## W(CH3)(CH) adsorbed on W(110)
RPBE//rev-vdW-DF2 results
remark: the same calculation in rev-vdW-DF2 missed its lab check
E_f [reference phases: W(s), CH₄(g), H₂(g)]: 1.90 eV

## a Ga vacancy near the interface of SiO2 on the polar faces of Al0.25Ga0.75N, 5.8 Å into the Al0.25Ga0.75N from interface 1, the metal face, (0001), of Al0.25Ga0.75N against SiO2, at a site bonded to 4 N, Fermi level at the VBM of Al0.25Ga0.75N, against α-Ga
HSE06 results
remark: one site in one model; the defect moves or rebonds away from this site; not converged with the cell's size; a hybrid's energy for a metal is a doubtful reference; not checked against measurements
E_form(q = +2): 5.54 eV

## Ru(tmm)(CO) adsorbed on Al/Ru-terminated RuAl(110), tmm: trimethylenemethane
optB88-vdW//rev-vdW-DF2 results
remark: the same calculation in rev-vdW-DF2 missed its lab check
E_form using solid Ru and CH₄, H₂O and H₂ gases as references: 4.55 eV

## near-interface Zn_Hf in an a-HfO₂/a-In₃GaZn₂O₈ stack, depth 2.5 Å in a-HfO₂ from interface 2, CN(O) = 7, E_F at the a-In₃GaZn₂O₈ VBM, chemical potentials from hcp Zn and hcp Hf
HSE06 results
remark: one site in one model; a hybrid's energy for a metal is a doubtful reference; not checked against measurements
E_form(q = -1): 11.47 eV
E_form(q = -2): 12.50 eV

## CF₂C(O)CHC(CF)O on Al/Cu-terminated η2-CuAl(001) (axis setting b < c < a)
RPBE//rev-vdW-DF2 results
remark: the same calculation in rev-vdW-DF2 missed its lab check
formation energy relative to H₂O(g), CH₄(g), HF(g) and H₂(g): 10.06 eV

## extra F atom at an interstitial site near the amorphous HfO₂/amorphous InGaZn₄O₇ interface, 1.9 Å into the amorphous HfO2 from interface 1, bonded to 3 Hf at charge +1, bonded to 4 Hf at charge -1, Fermi level at the VBM of amorphous InGaZn4O7, against F2 molecules
HISS results
remark: one site in one model; not checked against measurements
E_form(q = -1): 0.02 eV

## N on O's site near the interface of monoclinic HfO2(001) on amorphous SiO2, 0.5 Å into the monoclinic HfO2 from interface 2, at a site bonded to 2 Hf + 1 Si, Fermi level at the VBM of monoclinic HfO2, against N2 molecules and O2 molecules
HSE06 results
remark: one site in one model; not checked against measurements
E_form(q = +2): 3.08 eV
E_form(q = +1): 4.03 eV
E_form(q = 0): 5.08 eV
E_form(q = -1): 7.22 eV

## missing oxygen atom in amorphous In-Si oxide with an In-to-Si atomic ratio of 5:1, mean over 7 O sites surrounded by 4 In, E_F at the conduction-band minimum, referenced to ½O₂
HSE06 results
remark: a learned potential made the glass; not checked against measurements
E_form, charge state +2: 2.63 eV

## adsorbed CH₃CH₂O on Mo(110) with preadsorbed (CH₃)₃CN at 2.9 per nm², surface cell area 1.75 nm²
RPBE//rev-vdW-DF2 results
remark: the same calculation in rev-vdW-DF2 missed its lab check on clean surfaces
reaction energy to form it from the gases CH₄, H₂O and H₂: 2.00 eV

## oxygen interstitial defect in a-In-Ga-O, In/Ga = 1/1, where, in charge state 0, a peroxide bond joins an O lying 2.00 Å from Ga and 2.16 Å from In to an O lying 2.22, 2.34 and 2.53 Å from three In atoms, E_F at the conduction band bottom, referenced to half the energy of O₂
DD-PBE0 results
remark: a learned potential made the glass; not checked against measurements, and a related check on crystals missed; one site in one model; includes a lasting rearrangement of the glass
E_form, charge state -2: -2.18 eV

## interstitial O near the interface of Al2O3 on As-terminated In0.5Ga0.5As(001), 0.2 Å into the In0.5Ga0.5As from interface 1, the upper As-terminated (001) face of In0.5Ga0.5As against Al2O3, bonded to 1 Al + 1 As at charge +2, bonded to 1 Al + 1 As at charge 0, Fermi level at the VBM of In0.5Ga0.5As, against O2 molecules
HISS results
remark: one site in one model; includes a wider rearrangement of the stack; not checked against measurements
E_form(q = +1): -2.86 eV
E_form(q = 0): -2.89 eV

## Ru(CH3NC(CH3)NCH2)(Me-amd) adsorbed on Ru(10-15), Me-amd: N,N'-dimethylacetamidinate
r2SCAN+rVV10//rev-vdW-DF2 results
remark: the same calculation in rev-vdW-DF2 missed its lab check
E_form using solid Ru and CH₄, NH₃ and H₂ gases as references: 6.00 eV

## interstitial F in amorphous Ga-Zn oxide (Ga:Zn = 1:1), at a site where it rests at charge -1 as a fluoride ion, with F bonded to Zn at 2.07 Å, Zn at 2.11 Å, Zn at 2.27 Å, Fermi level at the conduction band minimum, against ½F2
DD-PBE0 results
remark: a learned potential made the glass; not checked against measurements; one site in one model
E_form, charge state -1: -4.13 eV

## NH2NH adsorbed on Ir(211) precovered with 1.6 (EtCp) per nm², 1.82 nm² cell
r2SCAN+rVV10//rev-vdW-DF2 results
remark: the same calculation in rev-vdW-DF2 missed its lab check on clean surfaces
reaction energy of formation from gaseous NH₃ and gaseous H₂: 0.28 eV

## COOH on acac-precovered Rh(211) (1.7 acac/nm²), 1.78 nm² cell, acac: acetylacetonate
optB88-vdW//rev-vdW-DF2 results
remark: the same calculation in rev-vdW-DF2 missed its lab check on clean surfaces
reaction energy to form it from the gases H₂O, CH₄ and H₂: 0.57 eV

## O vacancy near the a-HfO₂/monolayer-MoS₂ interface, site with bonds to 3 Hf in the amorphous HfO₂ layer, 2.2 Å from interface 2, E_F at the top of the monolayer MoS₂ valence band, with respect to O₂ molecules
HISS results
remark: one site in one model; a lower structure may be missing; not checked against measurements
E_form(q = +2): -1.02 eV

## SiHBr on a ScSi(010) surface terminated by both Sc and Si atoms (indexed with c < a < b)
RPBE//rev-vdW-DF2 results
remark: the same calculation in rev-vdW-DF2 missed its lab check; some starts fell apart, so it may be short-lived
reaction energy to form it from the gases SiH₄, HBr and H₂: -1.30 eV

## Ta(CH₃)₃(NH)Cl₂ on N-terminated ε-TaN(101̄1)
rev-vdW-DF2 results
remark: this method missed its lab check; some starts fell apart, so it may be short-lived
formation energy referenced to solid Ta and gas-phase CH₄, HCl, NH₃ and H₂: -3.07 eV

## interstitial O in a-InGaZnO₄ at a reduced density of 5.53 g/cm³, at a site where it rests at charge 0 as a peroxide ion, with O bonded to Zn at 2.06 Å, Ga at 2.28 Å, In at 2.38 Å, and O bonded to Zn at 2.01 Å, In at 2.19 Å, Fermi level at the conduction band minimum, against ½O2
HSE06 results
remark: a learned potential made the glass; not checked against measurements, and a related check on crystals missed; one site in one model
E_form, charge state 0: 0.78 eV
E_form, charge state -2: -0.96 eV

## SiH₂CH₃(ads) on the mixed Si–Ti termination of C54-TiSi₂(131) (unit cell edges a < b < c)
optB88-vdW//rev-vdW-DF2 results
remark: the same calculation in rev-vdW-DF2 missed its lab check
reaction energy to form it from the gases CH₄, SiH₄ and H₂: -1.17 eV

## interstitial O near the Al₂O₃/Ga-terminated GaAs(001) interface, 0.5 Å into the GaAs from interface 2, the lower cation-terminated (001) face of GaAs against Al2O3, bonded to 1 As + 1 Ga at charge 0, bonded to 1 Al + 2 Ga at charge -2, Fermi level at the VBM of GaAs, against O2 molecules
r²SCAN results
remark: one site in one model; its depth differs with its charge; not checked against measurements
E_form(q = -1): 0.03 eV
E_form(q = -2): 0.09 eV

## near-interface O interstitial at Al₂O₃ on Al₀.₂₅Ga₀.₇₅N(0001), 4.8 Å into the Al0.25Ga0.75N from interface 1, the Ga face, (0001), of Al0.25Ga0.75N against Al2O3, bonded to 2 Al + 2 Ga at charge +2, bonded to 3 Al at charge -2, Fermi level at the VBM of Al0.25Ga0.75N, against O2 molecules
r²SCAN results
remark: one site in one model; includes a wider rearrangement of the stack; the defect moves or rebonds away from this site; not checked against measurements
E_form(q = +2): -0.57 eV
E_form(q = +1): 0.35 eV
E_form(q = 0): 0.80 eV
E_form(q = -1): 3.66 eV
E_form(q = -2): 5.77 eV

## SiH2I adsorbed on Si-terminated MnP-type RhSi(011) (axes b < a < c) precovered with 4.4 CH2CHCH2 per nm², surface cell area 1.58 nm²
optB88-vdW//rev-vdW-DF2 results
remark: the same calculation in rev-vdW-DF2 missed its lab check on clean surfaces; the layer rearranges into a higher form than its reference, and a lower one may exist
reaction energy to form it from the gases SiH₄, HI and H₂: -1.18 eV
shift in adsorption energy vs. the clean surface (positive if weaker): 1.06 eV

## SiH3 adsorbed on Ru/Si-terminated CsCl-type RuSi(110) precovered with 3.1 PF3 per nm², 0.97 nm² cell
rev-vdW-DF2 results
remark: this method missed its lab check on clean surfaces
reaction energy of formation from gaseous SiH₄ and gaseous H₂: -1.20 eV
shift in adsorption energy vs. the clean surface (positive if weaker): 0.13 eV